Task: estimate the HSE06 ΔSCF on r2SCAN geometries result for an O atom (neighbours Ga at 1.84 Å (which has 3 O), Ga at 1.87 Å (4 O), Zn at 2.09 Å (4 O); 2.07 Å from the defect) at an O vacancy holding one H (charge +1; as H on metal; the missing O was bonded to 2 Ga and 1 Zn; nearest metals Ga at 1.5 Å, Ga at 2.1 Å, Zn at 2.3 Å, Ga at 3.3 Å and Ga at 3.4 Å) in amorphous Ga-Zn oxide (Ga:Zn = 1:1) (remark: not checked against measurements; a learned potential made the glass; without the cell's charged background, about 0.2 eV higher per unit of positive charge).
Answer: core-level O 1s binding-energy shift (relative to its element's mean in the defect-free film) 0.08 eV

Task: estimate the r2SCAN+rVV10 result for the band of the O-H stretch of OH bonded to Si (one mode per cell) at the reacting site before the step B-O-H* + Hf(NMe2)4 → B-O-Hf(NMe2)3* + HNMe2 (earlier: BCl3 binds at O-H and loses Cl as HCl, then H2O replaces the grafted group's Cl with OH, releasing HCl (twice)) on OH-terminated α-cristobalite SiO2(101) with 4.9 single Si-OH groups per nm² (1.6 nm² cell) (remark: not checked against measurements).
Answer: infrared intensity (per cell, field normal to the surface) 18 km/mol

Task: estimate the r2SCAN+rVV10//rev-vdW-DF2 result for the elementary step cyclo[C(CH3)(SiCl3)CHCHCHCH]* → cyclo[C(CH3)(SiCl2)CHCHCHCH]* + Cl* on Si-terminated HfSi (210), axes b < c < a (remark: not checked against measurements).
Answer: reaction energy (each species adsorbed separately) -1.92 eV

Task: estimate the optB86b-vdW on r2SCAN geometries result for Hf replacing Ta (HfTa) in TaN (P-62m) (the lowest of the inequivalent sites, rich limits set by the pure elements or spontaneous vacancies, ignoring other compounds) (remark: not checked against measurements; may not be converged with the cell's size).
Answer: solution energy (Ta-rich, Hf from bulk Hf) -1.43 eV and solution energy (N-rich, Hf from bulk Hf) -4.11 eV

Q: What does binary-encounter-Bethe (BEB) theory on Hartree-Fock orbitals with an ωB97M-V threshold give for gaseous La(OEt)3 (name: triethoxolanthanum) (remark: not checked against measurements)?
A: The total electron-impact ionization cross section at 70 eV is 26.4 Å², the total electron-impact ionization cross section at 100 eV is 26.1 Å², the total electron-impact ionization cross section at 200 eV is 21.2 Å², the total electron-impact ionization cross section at 500 eV is 12.6 Å² and the total electron-impact ionization cross section at 1000 eV is 7.70 Å².

Q: What does r2SCAN ΔSCF on HSE06 geometries give for an O atom (bonded to 3 Zr at 2.00 to 2.21 Å; 4.8 Å from the defect's centre; 2.4 Å into the amorphous ZrO2 from the interface) at interstitial H (charge -1; 4.0 Å into the amorphous ZrO2 from the interface) in a stack of a-ZrO2-coated a-Al2O3 (remark: atoms' shifts narrowly missed their lab check; one small model of the interface; includes a wider rearrangement of the stack)?
A: The core-level O 1s binding-energy shift (relative to the same atom without the defect) is -0.48 eV.

Q: What does HSE give for Ca on Sc's site in cubic Sc2O3 (Ia-3) (on the 8a site with 6 O neighbours at a mean 2.12 Å, with the pure elements as reservoirs) (remark: a hybrid suits this metal reservoir poorly; not checked against measurements)?
A: The formation energy with Fermi level in mid gap is 2.85 eV, the most stable charge with Fermi level in mid gap is -1 e, the formation energy with Fermi level at valence band top (charge +2) is 3.59 eV, the formation energy with Fermi level at valence band top (charge +1) is 3.87 eV and the formation energy with Fermi level at valence band top (charge -1) is 5.70 eV.

Q: What does HSE give for Si replacing B complexed with Mg replacing B (SiB–MgB) in h-BN (at the measured lattice, charge +1, spin 1/2, about C1 symmetry, nucleus: N with 3 B at 1.43 to 1.45 Å, 2.39 Å from the atom with the most spin)?
A: The net p spin on the atom (in its PAW sphere) is 0.033 electrons.

Q: What does r²SCAN give for an O atom (bonded to 1 In, 1 Ga and 1 Zn; 3.05 Å from the defect) at an O vacancy with one H 2.6 Å away (charge -1; as H on metal; the missing O was bonded to 1 In and 2 Ga; the metals nearest to the vacant site are Ga at 1.4 Å, In at 1.9 Å, Ga at 2.1 Å, Zn at 3.1 Å and Ga at 3.4 Å) in amorphous InGaZnO_x (In/Ga/Zn molar ratio 1/4/1) (remark: such values missed their lab check; a learned potential made the glass; metals trap two of the electrons, and in HSE06 such forms are almost never as stable as charge +1)?
A: The quadrupole coupling C_Q of ¹⁷O is 5.07 MHz and the field-gradient asymmetry η is 0.37.

Task: estimate the ωB97X-D3(BJ) result for the gas-phase reaction Mo(MeCp)(CO)(NO) + Si(OH)(OSiH3)3 → MoH(OSi(OSiH3)3)(MeCp)(CO)(NO) (second reactant: a molecular model of a lone silanol; surface modeled: silica) (remark: the path may end in a higher isomer of the product).
Answer: H-O distance (broken bond, in the product) 3.50 Å, H-O Mayer bond order (broken bond, in the product) 0.00, Mo-H distance (new bond in the product) 1.69 Å, Mo-H Mayer bond order (new bond in the product) 0.78, Mo-O distance (new bond in the product) 2.05 Å and Mo-O Mayer bond order (new bond in the product) 0.66

Q: What does r²SCAN give for an O atom (bonded to 1 In and 3 Zn; 2.93 Å from the defect) at an O vacancy (charge +2; the missing O was bonded to 1 In and 3 Zn; nearest metals Zn at 2.4 Å, In at 2.4 Å, Zn at 2.5 Å, Zn at 2.7 Å and Zn at 2.9 Å) in amorphous indium zinc oxide with an atomic In:Zn ratio of 1:3 (remark: such values missed their lab check; a learned potential made the glass)?
A: The quadrupole coupling C_Q of ¹⁷O is -3.09 MHz and the field-gradient asymmetry η is 0.35.

Q: What does ωB97M-V/SMD//B3LYP-D4 give for the cleavage of the In–N bond by aqueous HF2⁻ in the In(OH)F(H2O)-NHIn(OH)2(H2O) cluster model of InN (3 further explicit waters, etchant at 1 mol/L, a path on which the metal first binds the new group) (remark: this method missed its lab check; includes the metal's uptake of water; the metal may hold too few waters; forms with a further bridge, which can be much lower, were left out)?
A: The Gibbs energy of the reactant complex relative to the separated reactants (25 °C) is -50.9 kJ/mol and the Gibbs energy of the first transition state relative to the separated reactants (In-F forms and In-O breaks, 25 °C) is -29.0 kJ/mol.

Q: What does ωB97M-V/C-PCM//B3LYP-D4 give for the aqueous oxidation of the Ge-H bond of Ge(GeH3)3-H (a cluster model of germanium) by H2O2 with F⁻ (3 further explicit waters, etchant at 1 mol/L, its parts already together, one-step oxidation) (remark: this method missed its lab check; probably too high, as this functional overestimates saddles with a long O-O bond)?
A: The Gibbs energy of the transition state relative to the separated reactants (Ge-O forms, H-O forms, Ge-H breaks, O-O breaks and H transfer, 25 °C) is 165.5 kJ/mol.

Q: What does optB86b-vdW give for a bilayer of PtSSe (S-Pt-Se from the bottom) in AbC BcA stacking (sites lettered from the bottom, anions in capitals) (remark: not checked against measurements)?
A: The electrostatic potential step (vacuum above minus below) is 1220.1 mV, the interlayer shear mode of rigid layers is 12.7 cm-1 and the interlayer breathing mode of rigid layers is 28.3 cm-1.

Q: What does RPBE//rev-vdW-DF2 give for Ti(N(CH3)2)2Cl2 adsorbed on Si/Ti-terminated Ti5Si3(0001) (remark: the same calculation in rev-vdW-DF2 missed its lab check)?
A: The adsorption energy (negative if bound) is -1.18 eV and the formation energy (against Ti(s), CH4(g), NH3(g), HCl(g) and H2(g)) is -0.14 eV.

Q: What does r²SCAN give for Ti replacing Ga (TiGa) in GaSb (in its lowest form at each charge) (remark: not checked against measurements)?
A: The lowest principal value of the elastic dipole (positive if it expands the crystal) (charge 0) is 2.1 eV, the middle principal value of the elastic dipole (positive if it expands the crystal) (charge 0) is 2.1 eV and the highest principal value of the elastic dipole (positive if it expands the crystal) (charge 0) is 3.6 eV.

Task: estimate the r2SCAN+rVV10 result for a W atom (bonded to 5 Cl, and to 2 Si and 2 Ni of the surface) of intact adsorbed WCl5 on bare NiSi(010), in the setting Pnma, whose b is the shortest axis (coverage 0.89 per nm²) (remark: the thin slab distorts; the surface is metastable, as it has a lower form; at best metastable, as a reacted form is lower).
Answer: height above the adsorbate-free surface's top heavy atom 1.9 Å

Task: estimate the HSE result for antisite Si on the C sublattice complexed with As replacing Si (SiC–AsSi) in 4H-SiC (in its lowest form at each charge) (remark: not checked against measurements).
Answer: relaxation volume (charge -1, Fermi level at the valence band top) 20.3 Å³, relaxation volume (charge -1, Fermi level at the conduction band bottom) 19.9 Å³, slope of the formation energy with tensile biaxial strain in the (001) plane (charge -1, Fermi level at the valence band top) -425 meV/%, slope of the formation energy with tensile strain under uniaxial stress along [100] (charge -1, Fermi level at the valence band top, minimum over orientations) -245 meV/% and slope of the formation energy with tensile strain under uniaxial stress along [100] (charge -1, Fermi level at the valence band top, maximum over orientations) -129 meV/%

Task: estimate the RPBE ΔSCF on r2SCAN+rVV10 geometries result for a surface Cu atom (bonded to 9 Cu, and to Al of the adsorbate; level with the adsorbate-free surface's top heavy atom; one of 2 alike) beside the adsorbed product of the step AlCl3 → AlCl2* + Cl* on adsorbate-free Cu(111) (coverage 1.14 per nm²) (remark: its lab check passed, but had no case like this; the product may have lower forms).
Answer: core-level Cu 2p3/2 binding energy (from the Fermi level, calibrated to one measured line) 933.00 eV and core-level Cu 2p3/2 binding-energy shift (relative to the substrate's own line) 0.19 eV

Task: estimate the HSE result for N replacing O complexed with C replacing O (NO–CO) in monoclinic ZrO2 (charge +2, spin 1/2, on the O site with 3 Zr at a mean 2.09 Å and the O site with 3 Zr at a mean 2.09 Å, about C1 symmetry, nucleus: O with 4 Zr at 2.13 to 2.29 Å, 2.61 Å from the atom with the most spin).
Answer: net p spin on the atom (in its PAW sphere) 0.010 electrons

Q: What does a mean-field microkinetic model on r2SCAN+rVV10//rev-vdW-DF2 (worse than guessing on published processes) give for the ABC-type thermal ALD process EtCpRu(DMPD) → O3 → H2 for Ru on Ru(10-11) (doses: 10 Pa for 2 s then 100 Pa for 10 s then 100 Pa for 10 s, with 5 s purges, dmpd: 2,4-dimethylpentadienyl) (remark: this model missed its lab check; the model has no sink for the precursor's carbon, so any that stays limits growth; no sign that the precursor is stable; saturation is unsure, as dense layers rebuild the surface)?
A: The highest temperature of the ALD window (scanned from 50 to 400 °C) is 400 °C.

Q: What does LC-ωPBE-D3(BJ)/SMD//B3LYP-D4 give for the aqueous reaction NH2OH + SiH(OH)(GeH3)2 → SiH(OH)(GeH3)(ONH2) + GeH4 (undissociated molecules at 1 mol/L in pure water, no explicit solvent) (remark: checked against only a few measurements)?
A: The Gibbs energy of reaction at 25 °C is -75.5 kJ/mol.

Q: What does HSE06 on r2SCAN geometries give for an O atom (bonded to 1 In and 2 Ga; 3.14 Å from the defect) at an O vacancy with one H 2.7 Å away (charge -1; as H on metal; the missing O was bonded to 2 In and 1 Ga; the metals nearest to the vacant site are In at 1.5 Å, Ga at 1.7 Å, In at 2.9 Å, Zn at 3.2 Å and In at 3.3 Å) in amorphous InGaZnO_x (In/Ga/Zn molar ratio 3/1/1) (remark: such values missed their lab check; a learned potential made the glass; metals trap two of the electrons, and in HSE06 such forms are almost never as stable as charge +1; includes a lasting rearrangement of the glass)?
A: The quadrupole coupling C_Q of ¹⁷O is 5.04 MHz.

Task: estimate the LC-ωPBE-D3(BJ)/SMD//B3LYP-D4 with no outer waters result for the aqueous equilibrium [Ru(C6H4O2)2(H2O)2]⁻ + C6H4O2²⁻ ⇌ [Ru(C6H4O2)3]³⁻ + 2 H2O (ligand, in any protonation state: catecholate) (remark: the same calculation in ωB97M-V/SMD missed its lab check; the method's mean absolute error on like measurements is 10.4 log units).
Answer: log10 of the binding constant at 25 °C 20.5

Q: What does r2SCAN ΔSCF on r2SCAN+rVV10 geometries give for a surface W atom (bonded to 10 W, and to N of the adsorbate; level with the adsorbate-free surface's top heavy atom; one of 3 alike) beside the adsorbed product of the step NMe2* → NMe* + CH3* (earlier: NMe2 is adsorbed alone) on adsorbate-free W(110) (coverage 0.88 per nm²) (remark: its lab check passed, but had no case like this; the product may have lower forms)?
A: The core-level W 4f7/2 binding energy (from the Fermi level, calibrated to one measured line) is 31.35 eV, the core-level W 4f7/2 binding-energy shift (relative to the substrate's own line) is -0.04 eV, the initial-state part of the W 4f7/2 shift (relative to the substrate's own line) is 0.12 eV and the final-state (screening) part of the W 4f7/2 shift (relative to the substrate's own line) is -0.16 eV.

Q: What does HSE give for Cr in an interstitial position (Cr_i) in α-quartz GeO2 (in the lowest form on its migration path) (remark: a rival form or path lies close; not checked against measurements)?
A: The relaxation volume (charge +3, Fermi level at the valence band top) is -10.2 Å³ and the relaxation volume (charge +3, Fermi level at the conduction band bottom) is 16.7 Å³.

Q: What does r²SCAN give for a Ga atom (neighbours O at 1.79, 1.82 and 1.85 Å; H at 1.84 Å; nearest metal Ga at 3.29 Å; 1.83 Å from the defect) at an O vacancy holding one H (charge 0; as H on metal; the missing O was bonded to 2 Ga and 1 Zn; nearest metals Ga at 1.8 Å, Ga at 1.8 Å, In at 3.0 Å, Zn at 3.1 Å and Zn at 4.0 Å) in amorphous InGaZnO4 of low density (5.24 g/cm³) (remark: not checked against measurements; a learned potential made the glass; this method's Ga and In couplings were 30 to 70% too small in two measured radicals; the isotropic part lacks core polarization; this form is never the stable one in HSE06)?
A: The isotropic ⁶⁹Ga hyperfine coupling is -9.5 MHz, the principal ⁶⁹Ga hyperfine value (smallest in size) is -0.5 MHz, the principal ⁶⁹Ga hyperfine value (middle in size) is -13.7 MHz and the principal ⁶⁹Ga hyperfine value (largest in size) is -14.3 MHz.

Task: estimate the DD-r2SCAN result for C on O's site in HfO2 (Pca21) (on the O site with 4 Hf neighbours at a mean 2.18 Å, net spin 0 μB at charge +4 and 1 μB at charge +3, in a metastable form at charge +3) (remark: it has rearranged away from the named sites; such values missed their lab check).
Answer: emission width at 0 K (electron capture at charge +4) 0.42 eV and emission width at 0 K (hole capture at charge +3) 0.48 eV

Task: estimate the HSE06-D3(BJ)//r2SCAN+rVV10 result for the etch step *Al + *NH2 + HCl(g) → *Al-Cl + NH3(g) (HCl turning NH2 into NH3; once the site has reacted with 1 HCl) on (10-10) face of AlN with one F adsorbed on each topmost Al site and one H on each topmost N site (0.93 nm² cell) (remark: includes the relief of any strain from the step before).
Answer: computed gap of the thin slab with its surface states (after the step, with any gaseous product gone) 5.86 eV, highest occupied level of the slab (after the step, with any gaseous product gone, relative to vacuum) -9.09 eV and lowest unoccupied level of the slab (after the step, with any gaseous product gone, relative to vacuum) -3.24 eV

Q: What does rev-vdW-DF2 give for atomic Si adsorbed on Si-terminated NbSi2(10-12) precovered with 3.9 N per nm² (1.53 nm² cell) (remark: this method missed its lab check on clean surfaces; the surface itself rearranges; the layer rearranges into a lower form than its reference; the search may have missed a lower arrangement of the layer)?
A: The formation energy (against SiH4(g) and H2(g)) is 0.04 eV and the change in adsorption energy from the clean surface (positive if weaker) is 0.37 eV.

Task: estimate the ωB97M-V/C-PCM//B3LYP-D4 result for breaking of the Si-O bond of Si(OH)2F-OH by HF and HCl together in aqueous medium (3 further explicit waters, etchant at 1 mol/L, its parts already together, associative path) (remark: this method missed its lab check).
Answer: Gibbs energy barrier at 25 °C (largest rise from the reactants or any minimum reached first) 50.1 kJ/mol and log10 of the Eyring rate per bond in s⁻¹ (25 °C, 1 mol/L of preassociated etchant) 4.0

Task: estimate the RPBE on rescaled r2SCAN geometries result for a free-standing 1.19 nm thick (110) film of ZrSi2 (Cmcm) (20 atomic layers, both faces Si-terminated and cut 0.37 Å above the next Si layer, 300 K, current along [001]) (remark: not checked against measurements).
Answer: ballistic conductance per width 3.88 G₀/nm, ballistic conductance per cross-sectional area 0.250 ×10¹⁵ S/m², ratio to the bulk's ballistic conductance per area 0.657 and ratio to the bulk's conductivity (at the same constant relaxation time) 0.370